| crystal | space group | system | functional | remark | result |
|---|---|---|---|---|---|
| the reaction Ta(cyclo[CCHCHCHCH])(Cp)* → Ta(Cp)* + cyclo[CCHCHCHCH]* on Si-terminated TaSi2(10-12) | - | - | optB88-vdW//rev-vdW-DF2 | this method puts whole depositions too far uphill | reaction energy at infinite separation of the adsorbed species -0.44 eV |
| an isolated pair of neutral Cl and Sc atoms | - | lowest electronic state found, relative to the separate atoms | scalar-relativistic CCSD(T) | not checked against measurements | interatomic potential at 0.15 Å 12214.0 eV; interatomic potential at 0.2 Å 7016.6 eV; interatomic potential at 0.25 Å 4503.1 eV; interatomic potential at 0.3 Å 3029.2 eV; interatomic potential at 0.35 Å 2071.7 eV; interatomic potential at 0.4 Å 1467.1 eV |
| the gas-phase abstraction WCl6 + CH3 → WCl5 + CH3Cl | - | - | transition-state theory with Eckart tunneling on PW6B95-D3(BJ)//ωB97X-D3(BJ) | not checked against measurements; overstated, as the saddle lies below the reactants; strong spin-orbit coupling is left out | log10(k∞/cm³ molecule⁻¹ s⁻¹) at 100 °C -10.0; log10(k∞/cm³ molecule⁻¹ s⁻¹) at 200 °C -10.2; log10(k∞/cm³ molecule⁻¹ s⁻¹) at 300 °C -10.4; log10(k∞/cm³ molecule⁻¹ s⁻¹) at 400 °C -10.4 |
| isolated neutral Zn–Bi diatomic system | - | lowest electronic state found, positive when Bi carries the partial positive charge | scalar-relativistic r²SCAN | - | permanent dipole moment (PDM) at R = 1.4 Å -0.17 D; permanent dipole moment (PDM) at R = 1.5 Å -0.49 D; permanent dipole moment (PDM) at R = 1.6 Å -0.78 D; permanent dipole moment (PDM) at R = 1.8 Å -1.27 D; permanent dipole moment (PDM) at R = 2 Å -1.66 D; permanent dipole moment (PDM) at R = 2.2 Å -1.96 D |
| In-Ga-O in the amorphous phase (In:Ga at. ratio 1:5) | - | O atom (bonded to 2 Ga; to 3 Ga without the defect; 1.85 Å from the defect) at an O vacancy (charge +2; the missing O was bonded to 3 Ga; nearest metals Ga at 2.1 Å, Ga at 2.6 Å, Ga at 2.7 Å, Ga at 3.1 Å and Ga at 3.4 Å) | r2SCAN meta-GGA | not checked against measurements; a learned potential made the glass; includes a lasting rearrangement of the glass; without the cell's charged background, about 0.2 eV higher per unit of positive charge; with the core hole its sign may differ | O 1s BE shift (initial state only) vs. mean O BE of the defect-free film -0.69 eV; initial-state O 1s core-level binding energy shift relative to the same atom in the defect-free structure 0.01 eV |
| interstitial H near the interface of amorphous Al2O3 on amorphous In3GaZn2O8 | - | 0.5 Å into the amorphous In3GaZn2O8 from interface 1, bonded to 1 O at charge +1, bonded to 1 In + 1 Zn at charge -1 | HSE06 hybrid DFT | one site in one model; its depth differs with its charge | net spin moment of the cell at charge +1 0.00 μB; d(H–O), shortest bond of the H atom, q = +1 0.968 Å; IAO charge of the H atom, charge state +1 0.39 e |
| bimolecular oxidative-addition reaction between Rh(CH2CHCH2)(CO)2(g) and CH3CH2I(g) producing Rh(CH2CHCH2)(C2H5)I(CO)2(g) | - | - | PW6B95-D3(BJ)//ωB97X-D3(BJ) | the same calculation in ωB97M-V missed its lab check on transition metals' reaction enthalpies | 298 K reaction enthalpy -11.6 kJ mol⁻¹ |
| alpha-Al2O3 | #167 | F-for-O substitution paired with a Mg-for-Al substitution, ground-state configuration in each charge state | HSE06 hybrid DFT | not checked against measurements | algebraically smallest eigenvalue of Pij, the elastic dipole tensor, in the 0 charge state (positive if the crystal expands) 5.8 eV; intermediate eigenvalue of the elastic dipole tensor in charge state 0 (positive for lattice expansion) 7.2 eV; maximum eigenvalue of the elastic dipole tensor Pij for q = 0 (positive = expansive) 10.4 eV |
| Ti-doped tetragonal Hf0.5Zr0.5O2 (P42/nmc) with 6.25% of the cation sites substituted | - | epitaxial constraint: polar phase (111), biaxial strain -1%, orientation of lowest energy for this phase, 1 SQS, Hf15Zr15Ti2O64 | r2SCAN meta-GGA | the same calculation in r2SCAN+rVV10 missed its lab check; the tetragonal cell is distorted, and is tetragonal only on average | orientationally averaged static dielectric constant, clamped cell 31.1; static κ normal to the film at fixed strain, fourfold axis about 55° off the film normal 25.7; lowest eigenvalue of the clamped static dielectric tensor 18.6; intermediate principal value of the clamped static dielectric tensor 28.5; largest principal static dielectric constant at fixed strain 46.1 |
| C | Fd-3m | N on C's site, charge +1, atom: C with 3 C at 1.54 Å and 1 N at 1.56 Å, 1.6 Å from the defect | PBEsol ΔSCF on r²SCAN geometries | such values missed their lab check | C 1s XPS chemical shift relative to the defect-free host 2.14 eV |
| amorphous indium gallium zinc oxide with an atomic ratio of In:Ga:Zn = 1:1:2 | - | Zn atom (bonded to 4 O; 3.96 Å from the defect) at an O vacancy holding two H (charge +2; as one H on metal and a hydroxyl; the missing O was bonded to 3 In and 1 Zn; nearest metals Zn at 1.9 Å, In at 2.0 Å, In at 2.3 Å, In at 2.9 Å and Zn at 3.7 Å) | HSE06 on r²SCAN geometries | such values missed their lab check; a learned potential made the glass | C_Q (e²qQ/h) of ⁶⁷Zn 26.1 MHz |
| Si0.5Ge0.5(100)-(2×1), with one Cl on each dimer atom | - | reaction Cl* + SiH2Cl2 → H* + SiHCl3, 1.22 nm² cell, gas at 10 Pa | transition-state theory on r²SCAN+rVV10 | this method missed its lab check on sticking probabilities; one random arrangement of the alloy | Arrhenius activation energy of the surface reaction starting from the adsorbed state at 250 °C 1.34 eV; log10 of the attempt frequency for reaction from the adsorbed state in s⁻¹ at 250 °C 11.4; common logarithm of the forward reaction rate coefficient (per second, from the adsorbed state) at 250 °C -1.5; log10(k_−1/s⁻¹) for the reverse step at 250 °C -4.5; lg of the reactive collision probability at the surface at 250 °C -15.7 |
| Cu2As (copper arsenide) | #129 | - | r2SCAN meta-GGA | not checked against measurements | a-axis ρ₀λ figure of merit in the constant-mean-free-path approximation 9.37 ×10⁻¹⁶ Ω m²; resistivity–mean free path product for transport along c, constant-λ approximation 13.2 ×10⁻¹⁶ Ω m²; (ρ₀λ)_avg, average over transport directions, constant mean free path 10.4 ×10⁻¹⁶ Ω m² |
| gaseous RhCl2 | - | name: rhodium dichloride | ωB97M-V without VV10//ωB97X-D3(BJ) | not checked against measurements | isotropic static electronic polarizability 9.97 Å3 |
| the reaction Si3H8* → SiH3SiH2SiH2* + H* on Ru/Si-terminated CsCl-type RuSi(110) | - | - | rev-vdW-DF2 | this method missed its lab check; an adsorbate has partly split; the surface itself rearranges; it probably has a faster way to split | energy barrier for the surface reaction from the adsorbed initial state 0.74 eV |
| amorphous In-Ga-Zn oxide (In:Ga:Zn = 1:3:2) | - | O atom (bonded to 2 In and 1 Ga at 1.82 to 2.09 Å), defect-free, quenched sample 3 | r2SCAN meta-GGA | such values missed their lab check; a learned potential made the glass | ¹⁷O C_Q 4.29 MHz; η (EFG) 0.87 |
| amorphous indium gallium zinc oxide with an atomic ratio of In:Ga:Zn = 5:1:3 | - | In atom (neighbours O at 2.07, 2.10, 2.12, 2.15 and 2.29 Å; nearest metal In at 3.21 Å; 3.31 Å from the defect) at an O vacancy holding one H (charge 0; as H on metal; the missing O was bonded to 2 In, 1 Ga and 1 Zn; nearest metals In at 2.0 Å, In at 2.0 Å, In at 2.6 Å, In at 3.3 Å and Ga at 3.5 Å) | LAK on r²SCAN geometries | not checked against measurements; a learned potential made the glass; the structure isn't a minimum in HSE06; it may ionize in a larger cell; the isotropic part lacks core polarization; this form is never the stable one in HSE06 | A_iso(¹¹⁵In) 132 MHz; principal value of A(¹¹⁵In) with the smallest magnitude 130 MHz; intermediate-magnitude principal value of the ¹¹⁵In hyperfine tensor 131 MHz; largest-magnitude principal value of the ¹¹⁵In hyperfine tensor 134 MHz |
| the gas-phase dissociative electron attachment e⁻ + RhMe(CO)2 → Rh(CO)2 + CH3⁻ | - | - | PBE0-D3(BJ)//ωB97X-D3(BJ) | not checked against measurements | thermochemical reaction threshold ΔE(0 K) 2.29 eV |
| clean (111) surface of copper | - | reaction Cu(hfac)2 → Cu(hfac)* + hfac* (Cu(hfac)2 = bis(hexafluoroacetylacetonato)copper), slab cell with a surface area of 1.48 nm² | r²SCAN+rVV10 | this method missed its lab check on barriers; a lower, reacted state exists; the adsorbed molecule has a nearly broken bond | Ea from the adsorbed state 0.06 eV |
| gaseous IMe⁺ | - | doublet, cation of: 1,3-dimethylimidazol-2-ylidene | ωB97X-D3(BJ) | - | shortest bond distance r(C–H) 1.088 Å; largest carbon–hydrogen bond length 1.098 Å; shortest bond distance r(N–C) 1.319 Å; largest nitrogen–carbon bond length 1.469 Å; d(C–C) 1.362 Å |
| gaseous Ru(CO)(N2) | - | name: carbonyl(dinitrogen)ruthenium | ωB97X-D3(BJ) | - | Hirshfeld charge on Ru 0.14 e; net Hirshfeld charge on coordinated CO -0.15 e; Hirshfeld charge on the dinitrogen ligand 0.01 e; Hirshfeld spin on Ru 1.96; sum of Hirshfeld spin populations on C and O of the carbonyl ligand 0.02; Hirshfeld spin population on the dinitrogen ligand 0.02 |
| hexagonal wurtzite ZnO with 4.17% oxygen deficiency in the form of uncompensated vacancies | - | relaxed lattice, Zn48O46 simulation cell | GGA-PBEsol | not checked against measurements | unit-cell parameter a 3.209 Å; c-axis length 5.170 Å |
| the aqueous cleavage of the Ti-N bond of Ti(OH)3-NH2 (a cluster model of the oxidised surface of a nitride of Ti) by HCl | - | 3 further explicit waters, etchant at 1 mol/L, its parts already together, a path on which the metal first binds the new group | LC-ωPBE-D3(BJ)/SMD//B3LYP-D4 | this method missed its lab check; a lower path may exist; the metal has fewer neighbors than in many solids, so may react far more easily than its film; the metal may hold too few waters; ωB97M-V's barriers on metals are below measured ones | overall free-energy barrier ΔG‡ (25 °C, largest climb from the reactants or any earlier minimum) 121.3 kJ mol⁻¹; lg(k/s⁻¹) per bond from Eyring theory at 25 °C and c(preassociated etchant) = 1 mol/L -8.5 |
| amorphous HfO2 on amorphous In3GaZn2O8 | - | model's only In atom bonded to four O in the amorphous In3GaZn2O8 in a stack | PBEsol on HSE06 geometries | atoms' shifts narrowly missed their lab check; one small model of the interface | initial-state In 3d chemical shift referenced to the mean peak position inside the amorphous In3GaZn2O8 layer -0.09 eV |
| aqueous reaction of H3PO4 with Si(OH)3–NHSiF3 (a molecular model of silicon nitride) to cleave the Si–N linkage | - | 3 extra explicit H2O, [etchant] = 1 M, associative pathway | ωB97M-V/SMD//B3LYP-D4 | this method missed its lab check | G(INT3, adduct) − G(separated reactants) at 25 °C 60.4 kJ mol⁻¹; Gibbs energy of the fourth transition state relative to the separated reactants (Si-N breaks and 2 H transfers, 25 °C) 62.1 kJ/mol; free energy of the product complex with respect to the isolated reactants at 25 °C -9.4 kJ mol⁻¹ |
| TaAl3 | I4/mmm | D022 structure, in tension along [001], other stresses relaxed | r2SCAN meta-GGA | past the first instability in r2SCAN | minimum eigenvalue of the acoustic tensor at 17.5% tensile strain 27.5 GPa; minimum eigenvalue of the acoustic tensor at 20% tensile strain 13.2 GPa |
| monoclinic ZrO2, space group P21/c, with C substituted on 6.25% of the cation sublattice | - | fully relaxed Zr30C2O64 supercell, one special quasi-random structure | DFT-LDA | not checked against measurements | shortest pseudocubic lattice parameter 5.120 Å; intermediate pseudocubic lattice constant 5.132 Å; largest pseudocubic lattice parameter 5.274 Å |
| CH3CH2CH2 adsorbed on the Al/Co-terminated CoAl(110) surface | - | - | optB88-vdW//rev-vdW-DF2 | the same calculation in rev-vdW-DF2 missed its lab check | formation energy w.r.t. CH4(g) + H2(g) 1.54 eV |
| isolated neutral Be–Cs diatomic system | - | putative electronic ground state | scalar-relativistic r²SCAN | - | energy spacing of the two most stable electronic configurations identified at an interatomic distance of 0.7 Å 0.96 eV; energy spacing of the two most stable electronic configurations identified at an interatomic distance of 1.6 Å 0.98 eV; energy spacing of the two most stable electronic configurations identified at an interatomic distance of 1.8 Å 0.74 eV; energy spacing of the two most stable electronic configurations identified at an interatomic distance of 2 Å 0.31 eV; energy spacing of the two most stable electronic configurations identified at an interatomic distance of 2.2 Å 0.19 eV; energy spacing of the two most stable electronic configurations identified at an interatomic distance of 2.4 Å 0.63 eV |
| OH-terminated amorphous HfO2 (6.7 OH nm⁻²) | - | reaction O-H* + Hf(MeCp)2Me(OMe) → O-Hf(MeCp)2(OMe)* + CH4 (Hf(MeCp)2Me(OMe) = methoxo(methyl)bis(methylcyclopentadienyl)hafnium) at a full inhibitor layer of bis(dimethylamino)dimethylsilane (bound by SiMe2(NMe2)2 + H* → SiC4H12N* + C2H7N; 1.7 per nm²), slab cell with a surface area of 1.19 nm² | HSE06-D3(BJ)//r²SCAN+rVV10 | not checked against measurements; a surface atom is drawn up, over an unknown barrier; one patch of a glass that a learned potential made; the separated products may be too high | overall reaction energy, separated reactants to separated products -0.78 eV |
| In/Nb co-substituted Pca2₁ HfO2 (In on 3.12% of cation sites, Nb on 3.12% of cation sites) | - | fully relaxed Hf30InNbO64 supercell, one special quasi-random structure | r²SCAN+rVV10 | - | effective number of nearest neighbors of O 3.4; mean bond length at O sites 2.128 Å |
| reaction of Si(OSiH3)2(OCH3)–OSiH3 (model compound for SiO2) with HF and the H3O⁺ ion that cleaves the Si–O linkage in water | - | 3 extra explicit H2O, [preassociated etchant] = 1 M, associative mechanism | ωB97M-V/SMD//B3LYP-D4 | this method missed its lab check; the change with temperature is unreliable | overall free-energy barrier ΔG‡ (80 °C, largest climb from the reactants or any earlier minimum) 73.1 kJ mol⁻¹; lg(k/s⁻¹) per bond from Eyring theory at 80 °C and c(preassociated etchant) = 1 mol/L 2.1 |